First-principles data

| Compound | Space group | Case | Theory | Result | experiment |
|---|---|---|---|---|---|
| body-centered cubic Mo | - | - | PBE | lattice parameter a 3.159 angstrom; ρ 10.10 g/cm³; mean nearest-neighbor separation 2.736 angstrom; minimum atomic pair distance r_min 2.736 angstrom | a = 3.147 Å (bcc, powder, 298 K, filings annealed 1000 C for 3 h), density 10300 kg/m³ (bcc) |
| zinc blende GaSb | F-43m | Sn_Sb, 1 of 16 replaced | PBE | lattice parameter a 6.220 angstrom; average distance from the impurity site to the 4 nearest atoms 2.658 angstrom; relative change in volume per atom -0.041 % | - |
| MnFe2Co | P4mm | - | r2SCAN | lattice parameter a 2.827 angstrom; lattice constant c 6.054 angstrom; ρ 7.740 g/cm³; mean nearest-neighbor separation 2.463 angstrom; average distance from Co to its 8 nearest neighbors 2.459 angstrom | - |
| CdAlInTe4 | I-4 | - | r2SCAN | lattice parameter a 6.243 angstrom; lattice constant c 12.37 angstrom | - |
| TaSiC2 | P3m1 | In_Ta, 1 of 9 replaced | r2SCAN | lattice parameter a 3.217 angstrom; lattice constant c 5.535 angstrom; average distance from the impurity site to the 4 nearest atoms 2.220 angstrom; relative change in volume per atom 0.663 % | - |
| Hf2Ta3NbC6 | Pm | - | r2SCAN | lattice parameter a 5.539 angstrom; unit-cell parameter b 3.197 angstrom; lattice constant c 7.823 angstrom | - |
| Ti2WAl9 | P4/mmm | - | PBEsol | lattice parameter a 3.960 angstrom; lattice constant c 11.70 angstrom | - |
| Ag3Cu3AlSn | Pm | - | r2SCAN | lattice parameter a 4.800 angstrom; unit-cell parameter b 4.412 angstrom; lattice constant c 5.874 angstrom | - |
| Cd3ZnTe4 | Cm | - | PBEsol | lattice parameter a 16.68 angstrom; unit-cell parameter b 4.494 angstrom; lattice constant c 7.779 angstrom; ρ 5.871 g/cm³; mean nearest-neighbor separation 2.715 angstrom; β (conventional cell) 117.7 deg | - |
| LiSbSn2O6 | R3 | - | PBE | lattice parameter a 5.631 angstrom; lattice constant c 14.17 angstrom; ρ 5.915 g/cm³; mean nearest-neighbor separation 2.094 angstrom; average distance from Sn to its 6 nearest neighbors 2.110 angstrom | - |
| TiTaC2 | R-3m | W_Ti, 1 of 7 replaced | PBEsol | lattice parameter a 3.097 angstrom; lattice constant c 15.12 angstrom; average distance from the impurity site to the 6 nearest atoms 2.175 angstrom; relative change in volume per atom 0.085 % | - |
| In2Ga2P3As | R3m | Ge_P (site 1 of 3), with 16.7% germanium | PBE | lattice parameter a 4.096 angstrom; lattice constant c 40.96 angstrom; average distance from the impurity site to the 4 nearest atoms 2.571 angstrom; relative change in volume per atom 1.732 % | - |
| GeSi4C5 | P3m1 | - | PBEsol | lattice parameter a 3.107 angstrom; lattice constant c 12.72 angstrom | - |
| Pb3S2Se | P-3m1 | Al_Pb (site 1 of 4), 1 of 18 replaced | PBEsol | lattice parameter a 4.188 angstrom; lattice constant c 20.51 angstrom; average distance from the impurity site to the 6 nearest atoms 2.577 angstrom; relative change in volume per atom -2.029 % | - |
| TiSSe | P3m1 | - | PBE+D3(BJ) | lattice parameter a 3.419 angstrom; lattice constant c 17.16 angstrom | - |
| Pb2SSe | P4mm | - | rev-vdW-DF2 | lattice parameter a 4.293 angstrom; lattice constant c 6.072 angstrom | - |